[r2SCAN+U] MnTi2O5 (C2/c): rms displacement of O along the a axis at 298 K = 0.079 Å, square root of the b-axis mean-square displacement of O at 298 K = 0.073 Å, rms displacement of O along c at 298 K = 0.077 Å
[r2SCAN+rVV10] Ba2SiTe2Se2 (P2_1/m), T = 600 K: median phonon mean free path for heat conduction = 8.9 nm, thermal-conductivity-weighted median phonon group velocity = 1.6 km s⁻¹, median lifetime of heat-carrying phonons = 4.9 ps
[r2SCAN+U] MgFeGaO4 (Imma), T = 300 K: cutoff frequency for 50% of the phonon heat transport = 74 1/cm, cutoff frequency for 90% of the phonon heat transport = 141 1/cm
[r2SCAN+SOC] In2AlSb3 (I-4m2) (remark: The undoped crystal's own electrons and holes change the coefficient by 10 μV/K or more up to 10¹⁹ per cm³ at 900 K, and the second set's often at heavier doping and lower temperature too. Those values hang on the gap, and on giving electrons and holes the same relaxation time. r2SCAN usually makes a gap too narrow. HSE06 gives these bands a gap of 0.70 eV): intrinsic conductivity per unit relaxation time (σ/τ) at T = 300 K = 4.4e-05 ×10¹⁸ per Ω m s, intrinsic conductivity per unit relaxation time (σ/τ) at T = 600 K = 0.017 ×10¹⁸ per Ω m s, intrinsic conductivity per unit relaxation time (σ/τ) at T = 900 K = 0.16 ×10¹⁸ per Ω m s
[HSE06+SOC] AgAlO2 (Pna2_1), n-type carriers: peak relaxation-time-normalized power factor at 300 K = 2.6 ×10¹⁰ W/(m K² s), peak relaxation-time-normalized power factor at 600 K = 7.3 ×10¹⁰ W/(m K² s), peak relaxation-time-normalized power factor at 900 K = 13 ×10¹⁰ W/(m K² s)
[r2SCAN+SOC] Bi(CO3)F (P-62m), positive charge carriers (holes): Seebeck coefficient α for a doping density of 1e+18/cm³ at 900 K = 847 uV/K, Seebeck coefficient α for a doping density of 1e+19/cm³ at 900 K = 649 uV/K, Seebeck coefficient α for a doping density of 1e+20/cm³ at 900 K = 450 uV/K, Seebeck coefficient α for a doping density of 1e+21/cm³ at 900 K = 250 uV/K
[r2SCAN+SOC] ordered In0.5Ga0.5N (Pmc2_1), n-type carriers: Seebeck coefficient α for a doping density of 1e+18/cm³ at 900 K = -352 uV/K, Seebeck coefficient α for a doping density of 1e+19/cm³ at 900 K = -177 uV/K, Seebeck coefficient α for a doping density of 1e+20/cm³ at 900 K = -63 uV/K
[r2SCAN+SOC] AgHgVO4 (C2), positive charge carriers (holes): Seebeck coefficient α for a doping density of 1e+18/cm³ at 900 K = 778 uV/K, Seebeck coefficient α for a doping density of 1e+19/cm³ at 900 K = 580 uV/K, Seebeck coefficient α for a doping density of 1e+20/cm³ at 900 K = 382 uV/K, Seebeck coefficient α for a doping density of 1e+21/cm³ at 900 K = 186 uV/K
[r2SCAN] InPS4 (I-4), T = 300 K: lattice thermal conductivity along the a axis within a single 100 nm grain = 2.2 W/mK, lattice thermal conductivity κ_L of an individual 100 nm crystallite along the b axis = 2.2 W/mK, intragrain lattice thermal conductivity along c for a grain size of 100 nm = 2.8 W/mK
[r2SCAN] PtS (P4_2/mmc) (remark: without LO-TO splitting): ω_max(Γ) = 474 1/cm
[r2SCAN] Cr5Ge3 (I4/mcm): per-axis rms displacement of Cr atoms from equilibrium at 298 K = 0.093 Å, per-axis rms displacement of Ge atoms from equilibrium at 298 K = 0.084 Å
[r2SCAN] CaLa2TiO6 (P2_1/c): average on-site force constant of Ca = 188 N/m, average on-site force constant of La = 178 N/m, average on-site force constant of Ti = 303 N/m, average on-site force constant of O = 152 N/m
[r2SCAN+rVV10] AuAsSe (Cm), T = 300 K: median phonon mean free path for heat conduction = 51 nm, thermal-conductivity-weighted median phonon group velocity = 1.7 km s⁻¹, median lifetime of heat-carrying phonons = 25 ps
[r2SCAN] Sr2CaBN3 (P4/mmm): mean energy of the longitudinal polar phonons = 40 meV
[r2SCAN] Sc11Nb3O24 (P1) (remark: signs depend on the cell's orientation): e21 component of the piezoelectric stress tensor = 0.21 C m⁻², e22 component of the piezoelectric stress tensor = 0.41 C m⁻², e23 component of the piezoelectric stress tensor = 0.50 C m⁻², e24 component of the piezoelectric stress tensor = -0.05 C m⁻², e25 component of the piezoelectric stress tensor = -0.16 C m⁻², e26 component of the piezoelectric stress tensor = -0.17 C m⁻²
[r2SCAN] Zn2GeSiN4 (P21): computed minimum vertical gap between the valence and conduction bands = 3.18 eV
[r2SCAN+rVV10] CaCl2-type CaBr2, T = 300 K: frequency below which phonons contribute 50% of κ_L in 100 nm grains = 55 1/cm, frequency below which phonons contribute 90% of κ_L in 100 nm grains = 136 1/cm
[r2SCAN+U] NiScF5 (C2/c), at 300 K: lattice thermal conductivity along the a axis within a single 100 nm grain = 4.6 W/mK, lattice thermal conductivity κ_L of an individual 100 nm crystallite along the b axis = 2.5 W/mK, intragrain lattice thermal conductivity along c for a grain size of 100 nm = 2.6 W/mK
[r2SCAN+U] FeP3O11 (C2/c): centroid of the Fe-projected phonon DOS = 251 1/cm, centroid of the P-projected phonon DOS = 630 1/cm, centroid of the O-projected phonon DOS = 520 1/cm
[r2SCAN and r2SCAN+rVV10] BOF (Cm): largest component of the Pockels tensor = 1.90 pm/V, maximum n³r = 6.31 pm/V, maximum electro-optic figure of merit n³r/ε (ε along the field) = 1.49 pm/V
[r2SCAN+U] V2O3F (Amm2), T = 300 K: median velocity of phonons carrying heat along the worst-conducting direction = 2.5 km s⁻¹, median relaxation time of heat-carrying phonons along the lowest-κ direction = 6.1 ps
[r2SCAN] CaCu5-type LaCu5: centroid of the La-projected phonon DOS = 97 1/cm, centroid of the Cu-projected phonon DOS = 146 1/cm
[r2SCAN] MgCrO4 (Cmcm), T = 600 K: frequency below which phonons contribute 50% of κ_L in 100 nm grains = 110 1/cm, frequency below which phonons contribute 90% of κ_L in 100 nm grains = 269 1/cm
[r2SCAN] weberite-type Gd3NbO7 (C222_1): per-axis rms displacement of Gd atoms from equilibrium at 298 K = 0.072 Å, per-axis rms displacement of Nb atoms from equilibrium at 298 K = 0.064 Å, per-axis rms displacement of O atoms from equilibrium at 298 K = 0.093 Å
[r2SCAN] ScSnF7 (P2_1/c): per-axis rms displacement of Sc atoms from equilibrium at 0 K = 0.041 Å, per-axis rms displacement of Sn atoms from equilibrium at 0 K = 0.032 Å, per-axis rms displacement of F atoms from equilibrium at 0 K = 0.064 Å
[PBEsol+SOC] Sc8Te (P-62m): TCR at 300 K = 0.36 % per K, volume resistivity at 77 K = 16 μΩ-cm, ρ_wire (8 nm, 300 K, best of three axes) = 51 μΩ-cm, 300 K current-weighted mean free path of conduction electrons = 2.2 nm, Drude momentum relaxation time at 300 K = 9.3 fs, electronic thermal conductivity LσT at 300 K (Wiedemann–Franz) = 7.4 W/mK
[r2SCAN+rVV10] LaBiS3 (P21/m) (remark: without LO-TO splitting): ω_max(Γ) = 307 1/cm
[r2SCAN] NaNbN2 (R-3m) (remark: has imaginary modes; without LO-TO splitting): ω_max(Γ) = 661 1/cm
[r2SCAN] Ti4As3 (I-43d): TCR at 300 K = 0.37 % per K, volume resistivity at 77 K = 15 μΩ-cm, ρ_wire (8 nm, 300 K, best of three axes) = 140 μΩ-cm, 300 K current-weighted mean free path of conduction electrons = 1.7 nm, Drude momentum relaxation time at 300 K = 5.9 fs, electronic thermal conductivity LσT at 300 K (Wiedemann–Franz) = 6.2 W/mK
[r2SCAN] Sr2Np2O7 (P2_1/m): vibrational free energy F_vib at T = 50 K = 53 meV per atom, vibrational free energy F_vib at T = 100 K = 51 meV per atom, vibrational free energy F_vib at T = 200 K = 38 meV per atom, vibrational free energy F_vib at T = 298 K = 17 meV per atom, vibrational free energy F_vib at T = 600 K = -87 meV per atom, vibrational free energy F_vib at T = 1000 K = -281 meV per atom
[r2SCAN] SD-Li2PO2N: centroid of the Li-projected phonon DOS = 421 1/cm, centroid of the P-projected phonon DOS = 617 1/cm, centroid of the O-projected phonon DOS = 506 1/cm, centroid of the N-projected phonon DOS = 672 1/cm
[r2SCAN+rVV10 and r2SCAN] K4CdBr6 (R-3c): wavenumber ν̃ of the most intense IR line = 101 1/cm, infrared intensity I_IR of the strongest IR-active phonon = 222 km/mol, total IR intensity = 881 km/mol, highest polar longitudinal optical phonon frequency = 183 1/cm